Q: What does optB88-vdW//r²SCAN+rVV10 give for bis(acetylacetonato)dicarbonylruthenium adsorbed on a full inhibitor layer of aniline (bound by aniline → C6H6N* + ½ H2; 5.4 per nm²), less one molecule per cell, on bare Cu(111) (1.48 nm² cell) (remark: not checked against measurements)?
A: The molecular adsorption energy (negative if bound) is -0.78 eV.

Task: estimate the transition-state theory on rev-vdW-DF2//r²SCAN+rVV10 result for MoO2Cl2 adsorbed on a full inhibitor layer of isopropanol (bound by iPrOH → C3H7O* + ½ H2; 5.0 per nm²) on bare TiN(100) surface (surface cell area 1.78 nm², p = 10 Pa) (remark: not checked against measurements; its electronic state is in doubt; the adsorbed precursor is ionized, so this holds only at about one per cell; with estimated vibrations).
Answer: log10 of the equilibrium fractional coverage by the intact molecule, ignoring reactions (400 °C) -7.5

Task: estimate the transition-state theory on ωB97M-V//r²SCAN+rVV10 result for the reaction N-H* + RuCp2 → N-Ru(C5H5)* + CpH (RuCp2 = bis(cyclopentadienyl)ruthenium) on amorphous Si2N2O with 1.7 NH2, 3.4 OH and 3.4 NH per nm² (1.18 nm² cell, gas at 10 Pa) (remark: r2SCAN+rVV10 missed its lab check on sticking probabilities; its edge-sharing tetrahedra may be unusually reactive; one patch of a glass that a learned potential made; the product can fall back, so it assumes a further step that takes 1 s; the slab has a lower form; with estimated vibrations).
Answer: log10 of the net rate per site in s⁻¹, ignoring competing reactions (150 °C) -26.3, log10 of the net rate per site in s⁻¹, ignoring competing reactions (250 °C) -20.3, log10 of the net rate per site in s⁻¹, ignoring competing reactions (350 °C) -16.3 and log10 of the net rate per site in s⁻¹, ignoring competing reactions (450 °C) -13.6

Q: What does r²SCAN+rVV10 give for the reaction CCTBA → C12H9Co2O6* + H* (by C-H scission; CCTBA = dicobalt hexacarbonyl tert-butylacetylene) at a full inhibitor layer of aniline (bound by aniline → C6H6N* + ½ H2; 1.9 per nm²) on bare Ru(0001) (1.57 nm² cell) (remark: other bonds change too; the inhibitors move aside, over an unknown barrier)?
A: The Bader charge of the reacting C atom at the transition state is -0.55 e and the Bader charge of the reacting H atom at the transition state is -0.02 e.

Q: What does rev-vdW-DF2//r²SCAN+rVV10 give for tetrakis(dimethylamido)hafnium adsorbed on a full inhibitor layer of bis(dimethylamino)dimethylsilane (bound by SiMe2(NMe2)2 → SiC4H12N* + C2H6N*; 1.3 per nm²) on distorted bare cubic TaN(100) surface (1.54 nm² periodic slab model) (remark: not checked against measurements; its electronic state is in doubt; the ideal slab's distortion is peculiar to this cell)?
A: The molecular adsorption energy (negative if bound) is -0.74 eV.

Q: What does transition-state theory on HSE06-D3(BJ)//r²SCAN+rVV10 give for the reaction Ru(cymene)(chd) → C16H21Ru* + H* (by C-H scission, and then H2O leaves to the gas, taking the surface's OH with it; Ru(cymene)(chd) = (1,3-cyclohexadiene)(p-cymene)ruthenium) on Cu2O(100) with 5.6 bridging OH per nm² (a model of copper's native oxide) (1.43 nm² cell, gas at 10 Pa) (remark: r2SCAN+rVV10 missed its lab check on sticking probabilities; a lower path may exist)?
A: The log10 of the reverse rate constant in s⁻¹ (250 °C) is 12.3 and the log10 of the reaction probability per collision (250 °C) is -8.1.

Q: What does transition-state theory on r²SCAN+rVV10 give for the reaction O-H* + AlHMe2 → O-AlHMe* + CH4 (AlHMe2 = hydridodimethylaluminium) on amorphous SiO2 film surface with an areal OH density of 4.1/nm² (surface cell area 1.45 nm², p = 10 Pa) (remark: this method missed its lab check on sticking probabilities; one patch of a glass that a learned potential made; the slab has a lower form)?
A: The Arrhenius activation energy of the reaction from the adsorbed state (250 °C) is 0.24 eV, the log10 of the prefactor of the reaction from the adsorbed state in s⁻¹ (250 °C) is 12.4, the log10 of the rate constant of the reaction from the adsorbed state in s⁻¹ (250 °C) is 10.1, the log10 of the reverse rate constant in s⁻¹ (250 °C) is 1.4 and the log10 of the reaction probability per collision (250 °C) is 0.0.

Task: estimate the transition-state theory on rev-vdW-DF2//r²SCAN+rVV10 result for the reaction Ge-H* + MoOCl4 → Ge-Cl* + MoHOCl3 on Si0.5Ge0.5(100) with Si–Ge dimers each carrying OH on the Si and H on the Ge, the OH alternating sides along the row (surface cell area 1.22 nm², p = 10 Pa) (remark: this method missed its lab check on sticking probabilities; an electron probably moves on adsorption; one random arrangement of the alloy; with estimated vibrations).
Answer: log10 of the net rate per site in s⁻¹, ignoring competing reactions (150 °C) 0.7, log10 of the net rate per site in s⁻¹, ignoring competing reactions (250 °C) 2.8, log10 of the net rate per site in s⁻¹, ignoring competing reactions (350 °C) 3.5 and log10 of the net rate per site in s⁻¹, ignoring competing reactions (450 °C) 3.1

Q: What does optB88-vdW//r²SCAN+rVV10 give for the reaction O-H* + MoF6 → O-MoF5* + HF (with that O pulled off the surface in the product's settled form) on hydroxylated hexagonal La2O3(0001), with 10.0 OH per nm² (1.20 nm² cell) (remark: r2SCAN+rVV10 missed its lab check on barriers; a higher saddle may lie on the way; an unconfirmed saddle; the slab has a lower form; the surface has many forms, and lower ones may exist)?
A: The transition-state energy (relative to the separated reactants) is -1.60 eV.

Q: What does rev-vdW-DF2//r²SCAN+rVV10 give for the reaction Ge-H* + MoCl5 → Ge-MoCl4* + HCl on Ge(100)-(2×1), with one H on each dimer atom (1.28 nm² cell) (remark: not checked against measurements)?
A: The reaction energy (from the separated reactants to the adsorbed products) is -0.71 eV, the reaction energy (from the separated reactants to the separated products) is -0.51 eV and the desorption energy of the gaseous product is 0.20 eV.

Q: What does r²SCAN+rVV10 give for the reaction HfCp(NMe2)3 → Hf(C5H5)(NMe2)2* + NMe2* (HfCp(NMe2)3 = (cyclopentadienyl)tris(dimethylamido)hafnium) on bare Pt(111) (1.07 nm² cell) (remark: crowded by its periodic images; other bonds change too; the saddle covers only part of the step; the saddle may be that of another motion)?
A: The Bader charge of the reacting Hf atom at the transition state is 2.24 e and the Bader charge of the reacting N atom at the transition state is -0.92 e.

Q: What does transition-state theory on ωB97M-V//r²SCAN+rVV10 give for dimethylbis(methylcyclopentadienyl)hafnium adsorbed on a full inhibitor layer of acetylacetone (enol) (bound by Hacac + OH* → C5H7O2* + H2O; 3.3 per nm²), less one molecule per cell, on amorphous HfO2 film surface with an areal OH density of 6.7/nm² (surface cell area 1.19 nm², p = 10 Pa) (remark: not checked against measurements; one patch of a glass that a learned potential made; with estimated vibrations)?
A: The log10 of the equilibrium fractional coverage by the intact molecule, ignoring reactions (250 °C) is -7.5.

Task: estimate the transition-state theory on rev-vdW-DF2//r²SCAN+rVV10 result for the reaction N-H* + Hf(MeCp)2Me(OMe) → N-Hf(MeCp)2(OMe)* + CH4 (Hf(MeCp)2Me(OMe) = methoxo(methyl)bis(methylcyclopentadienyl)hafnium) on Si(100)-2×1 fully covered by H–Si–Si–NH2 dimers with the same orientation along the row (surface cell area 1.18 nm², p = 10 Pa) (remark: this method missed its lab check on sticking probabilities; crowded by its periodic images).
Answer: Arrhenius activation energy of the reaction from the adsorbed state (250 °C) 1.01 eV and log10 of the rate constant of the reaction from the adsorbed state in s⁻¹ (250 °C) 1.8

Q: What does transition-state theory on HSE06-D3(BJ)//r²SCAN+rVV10 give for the reaction MoCl5 → MoCl4* + Cl* at a full inhibitor layer of bis(dimethylamino)dimethylsilane (bound by SiMe2(NMe2)2 + H* → SiC4H12N* + C2H7N; 2.0 per nm²) on a-MoO3 with 4.1 OH/nm² (Mo native oxide model) (surface cell area 1.46 nm², p = 10 Pa) (remark: not checked against measurements; a structure isn't fully relaxed; an unconfirmed saddle; its electronic state is in doubt; one patch of a glass that a learned potential made; with estimated vibrations)?
A: The log10 of the rate constant of the reaction from the adsorbed state in s⁻¹ (400 °C) is 9.8.

Q: What does transition-state theory on r²SCAN+rVV10 give for the reaction [C4H9S]* + HfCpCl3 → Cl* + [C4H9S]Hf(C5H5)Cl2 (HfCpCl3 = trichloro(cyclopentadienyl)hafnium) at a full inhibitor layer of butanethiol (bound by BuSH → C4H9S* + ½ H2; 6.1 per nm²) on clean tungsten (110) surface (surface cell area 1.48 nm², p = 10 Pa) (remark: not checked against measurements; an inhibitor lifts off the surface, over an unknown barrier; from a constrained structure, not a true saddle; includes a rearrangement of the surface; the final products' energy is unknown; the top may be a constrained point on the way into the layer; with estimated vibrations)?
A: The log10 of the net rate per site in s⁻¹, ignoring competing reactions (150 °C) is -34.6, the log10 of the net rate per site in s⁻¹, ignoring competing reactions (250 °C) is -28.3 and the log10 of the net rate per site in s⁻¹, ignoring competing reactions (350 °C) is -24.0.

Task: estimate the optB88-vdW//r²SCAN+rVV10 result for tricarbonyl(trimethylenemethane)ruthenium adsorbed on β-Si3N4(0001) with 6.0 Si-H and 6.0 NH per nm² (1.50 nm² cell) (remark: not checked against measurements).
Answer: molecular adsorption energy (negative if bound) -0.65 eV

Q: What does transition-state theory on optB88-vdW//r²SCAN+rVV10 give for the reaction MoO2Cl2 → MoOCl2* + O* at a full inhibitor layer of ethanol (bound by EtOH → C2H5O* + H*; 5.1 per nm²) on clean C54-TiSi2(001) surface (surface cell area 1.57 nm², p = 10 Pa) (remark: not checked against measurements; from a constrained structure, not a true saddle; the inhibitors move aside, over an unknown barrier; the product can fall back, so it assumes a further step that takes 1 s; the slab has a lower form; the top may be a constrained point on the way into the layer; with estimated vibrations)?
A: The log10 of the net rate per site in s⁻¹, ignoring competing reactions (250 °C) is -0.2.

Q: What does transition-state theory on optB88-vdW//r²SCAN+rVV10 give for the reaction C2F3O* → CF3* + CO* at a full inhibitor layer of CF3COOH (bound by CF3COOH → C2OF3* + O* + ½ H2; 3.9 per nm²) on bare Mo(110) (1.54 nm² cell) (remark: r2SCAN+rVV10 missed its lab check on layers' densities and losses; faster ways of decomposing weren't searched; the product can fall back, so it assumes a further step that takes 1 s; the products may lie far above their lowest places; with estimated vibrations)?
A: The log10 of the net rate per site in s⁻¹, ignoring competing reactions (150 °C) is -15.3.

Task: estimate the transition-state theory on ωB97M-V//r²SCAN+rVV10 result for the reaction [C6H5N]H* + Zr(NMe2)4 → [C6H5N]Zr(NMe2)3* + HNMe2 (Zr(NMe2)4 = tetrakis(dimethylamido)zirconium) at a full inhibitor layer of aniline (bound by aniline + OH* → C6H6N* + H2O; 2.3 per nm²), less one molecule per cell, on hydroxylated monoclinic ZrO2(-111), with 4.5 bridging OH per nm² (1.33 nm² cell, gas at 10 Pa) (remark: not checked against measurements; with estimated vibrations).
Answer: log10 of the net rate per site in s⁻¹, ignoring competing reactions (150 °C) -3.1, log10 of the net rate per site in s⁻¹, ignoring competing reactions (250 °C) 0.0 and log10 of the net rate per site in s⁻¹, ignoring competing reactions (350 °C) 0.1

Q: What does transition-state theory on optB88-vdW//r²SCAN+rVV10 give for MoO2Cl2 adsorbed on a full inhibitor layer of pinacolborane (bound by HBpin + H* → BC6H12O2* + H2; 2.7 per nm²), less one molecule per cell, on amorphous Al2O3 film surface with an areal OH density of 7.2/nm² (1.11 nm² periodic slab model) (remark: not checked against measurements; one patch of a glass that a learned potential made; the slab has a lower form; with estimated vibrations)?
A: The Arrhenius activation energy of molecular desorption (400 °C) is 1.38 eV, the log10 of the rate constant of molecular desorption in s⁻¹ (250 °C) is 5.0, the log10 of the rate constant of molecular desorption in s⁻¹ (400 °C) is 8.0 and the log10 of the rate constant of molecular desorption in s⁻¹ (550 °C) is 9.9.

Task: estimate the transition-state theory on optB88-vdW//r²SCAN+rVV10 result for the reaction O-H* + Ru(EtCp)2 → O-Ru(EtCp)* + EtCpH (Ru(EtCp)2 = bis(ethylcyclopentadienyl)ruthenium) at a full inhibitor layer of 3-hexyne (bound by hexyne + H* → C6H11*; 2.8 per nm²) on OH-covered wurtzite CoO(0001) (5.7 bridging OH/nm²) as a model for the native oxide on Co (surface cell area 1.40 nm², p = 10 Pa) (remark: not checked against measurements; from a constrained structure, not a true saddle; the final products' energy is unknown; this method nearly closes the oxide's gap; with estimated vibrations).
Answer: log10 of the net rate per site in s⁻¹, ignoring competing reactions (150 °C) -72.6, log10 of the net rate per site in s⁻¹, ignoring competing reactions (250 °C) -58.9 and log10 of the net rate per site in s⁻¹, ignoring competing reactions (350 °C) -49.6

Q: What does transition-state theory on r²SCAN+rVV10 give for the reaction MoCl5 → MoCl4* + Cl* at a full inhibitor layer of trimethoxy(propyl)silane (bound by Si(nPr)(OMe)3 → SiC6H15O3* + ½ H2; 1.4 per nm²) on clean cobalt (0001) surface (surface cell area 1.47 nm², p = 10 Pa) (remark: not checked against measurements; with estimated vibrations)?
A: The log10 of the prefactor of the reaction from the adsorbed state in s⁻¹ (400 °C) is 13.2.

Task: estimate the r²SCAN+rVV10 result for bis(ethylcyclopentadienyl)ruthenium adsorbed on a full inhibitor layer of butylphosphonic acid (bound by BuPO3H2 + OH* → PC4H10O3* + H2O; 3.8 per nm²) on Ru(0001) surface covered by disordered RuO2 with 3.8 OH/nm² (Ru native-oxide model) (1.57 nm² periodic slab model) (remark: one patch of a glass that a learned potential made).
Answer: shortest distance from the molecule's H to an inhibitor's O 2.17 Å, height of the precursor's Ru above the undisturbed layer's top heavy atom 0.9 Å and net Bader charge of the adsorbed molecule 0.20 e

Task: estimate the rev-vdW-DF2//r²SCAN+rVV10 result for (dimethylamino)trimethylsilane adsorbed on bare β-Mo2N(001) (1.44 nm² periodic slab model) (remark: not checked against measurements; its electronic state is in doubt; r2SCAN+rVV10's magnetism here may be an artefact; the slab has a lower form).
Answer: molecular adsorption energy (negative if bound) -1.35 eV